DFT results

Y3GaO (Cmcm) | r2SCAN | formation energy: -1.58 eV/atom
Zr36B (P-3m1, No. 164), spin-paired calculation | r2SCAN | formation energy: -0.01 eV/atom
cubic Laves phase LaAl2 (Fd-3m) | r2SCAN | formation energy: -0.54 eV/atom; vs experimental value: formation enthalpy = -151 kJ/mol (cubic, 298 K)
Y2Co3Ge5 (Ibam, No. 72) | r2SCAN | formation energy: -0.53 eV/atom
Mg2Ga2Ti2O9 (P-3c1, No. 165), spin-paired calculation | r²SCAN+U | formation energy: -2.87 eV/atom
Li2Ba2HfS5 (C2/m, No. 12) | r2SCAN | formation energy: -2.01 eV/atom
Sc5C (R-3m, No. 166) | r2SCAN | formation energy: -0.25 eV/atom
ordered Rb3Mg0.125Cd0.875I5 (I-4m2, No. 119) | HSEsol | formation energy: -1.34 eV/atom
Zr2BS (P63/mmc, No. 194) | PBEsol | formation energy: -1.30 eV/atom
hübnerite (manganese tungstate) | r2SCAN | formation energy: -2.30 eV/atom; vs experimental value: formation enthalpy = -315.52 kcal/mol (298 K, derived using literature thermochemical data, hydrogen reduction equilibrium)
Sr2CoSi2O7 (P-421m, No. 113) | r²SCANh | formation energy: -2.99 eV/atom
Mg3Al14O24 (Cm, No. 8) | HSE06 | formation energy: -3.11 eV/atom
Co16ZnSi15 (Fm-3m, No. 225) | r2SCAN | formation energy: -0.35 eV/atom
CaAgGe (C2/m, No. 12) | r2SCAN | formation energy: -0.47 eV/atom
Mg2Pt3Si (R-3m, No. 166) | r2SCAN | formation energy: -0.87 eV/atom
K3I2Br (P-3m1, No. 164) | r²SCAN+rVV10 | formation energy: -1.78 eV/atom